Simulation summary

non-SCC DFTB (tight binding) predicts that SiO2 (P213) (+1.2% uniaxial strain along [110]) has an energy relative to the unstrained cell of -5.923 meV/atom and a uniaxial stress, positive in tension of 1.073 GPa. GGA-PBE gives ScBi$_2$GaO$_6$ (R3, rhombohedral) (-1.5% uniaxial strain along [0001]) an energy relative to the unstrained cell of 1.247 meV/atom and a uniaxial stress, positive in tension of -1.996 GPa. PET-OMAD-S (machine-learned potential) gives ordered Ge$_{1.5}$Si$_{1.5}$N$_4$ (Pm, monoclinic) (+1.6% biaxial strain in the (001) plane, other dimensions held) an energy relative to the unstrained cell of 8.686 meV/atom and a mean in-plane stress, positive in tension of 7.398 GPa. GGA-PBEsol predicts that AuCuSn$_2$ (P$\bar{3}$m1, trigonal) (+3% uniaxial strain along [0001], other dimensions held) (remark: doubtful) has an energy relative to the unstrained cell of 8.842 meV/atom. PET-OMAD-S (machine-learned potential) predicts that AgI (F-43m) (+3% biaxial strain in the (001) plane, other dimensions held) has an energy relative to the unstrained cell of 11.46 meV/atom and a mean in-plane stress, positive in tension of 1.687 GPa. RPBE gives MgO (-1.2% biaxial strain in the (111) plane) an energy relative to the unstrained cell of 3.279 meV/atom and a mean in-plane stress, positive in tension of -4.465 GPa. SevenNet-0 (machine-learned potential) gives thortveitite-type Mn2P2O7 (C2/m) (+1% biaxial strain in the (100) plane, other dimensions held) an energy relative to the unstrained cell of 1.776 meV/atom and a mean in-plane stress, positive in tension of 2.337 GPa. PET-MAD-S 1.6 (machine-learned potential) predicts that ordered Ge$_{0.25}$Si$_{0.75}$O$_2$ (C2, monoclinic) (+3% biaxial strain in the (001) plane) has an energy relative to the unstrained cell of 4.430 meV/atom and a mean in-plane stress, positive in tension of 1.580 GPa. PET-MAD-S 1.6 (machine-learned potential) predicts that ordered K$_{0.5}$Na$_{1.5}$Ga$_3$ (I4mm, tetragonal) (+3% biaxial strain in the (001) plane, other dimensions held) has an energy relative to the unstrained cell of 11.67 meV/atom and a mean in-plane stress, positive in tension of 2.382 GPa. PET-OMAD-S (machine-learned potential) gives CuO (P4$_2$/mmc, tetragonal) (-0.75% uniaxial strain along [001]) an energy relative to the unstrained cell of 0.368 meV/atom and a uniaxial stress, positive in tension of -1.470 GPa. GGA-PBE predicts that ordered Ga$_{0.5}$Al$_{0.5}$N (P3m1, trigonal) (+1.2% uniaxial strain along [1-100]) has an energy relative to the unstrained cell of 1.447 meV/atom and a uniaxial stress, positive in tension of 3.560 GPa. GGA-PBE gives Al2SeS (Pmn21) (+0.8% uniaxial strain along [100]) an energy relative to the unstrained cell of 0.377 meV/atom and a uniaxial stress, positive in tension of 0.623 GPa.